First-principles data

Ge-doped GaP (F-43m, 6.25% of P sites substituted, 1.5×10²¹ cm⁻³), periodically repeated neutral dopants, lattice constants fixed at the undoped r2SCAN values, no SOC by HSE06 on r2SCAN geometries (remark: this method missed its lab check; the mass is rough, as the band is strongly mixed) => hole effective mass from the plasma frequency 0.457 m0, intraband plasma frequency 2.16 eV
AlAs (F-43m) with Be on 1.56% of the Al sites (3.4×10²⁰ cm⁻³), periodic array of neutral dopants, at the undoped r2SCAN lattice, no spin-orbit coupling by LAK on r2SCAN geometries (remark: the same calculation in HSE06 missed its lab check) => hole effective mass from the plasma frequency 0.565 m0, intraband plasma frequency 0.913 eV
InAlP2 in the P-4m2 structure with 6.25% substitution of Al by Mg (6.8×10²⁰ cm⁻³), neutral dopants arranged periodically in an ordered alloy, fixed undoped r2SCAN cell, without spin-orbit interaction by HSE06 on r2SCAN geometries (remark: this method missed its lab check) => hole effective mass from the plasma frequency 0.634 m0, intraband plasma frequency 1.22 eV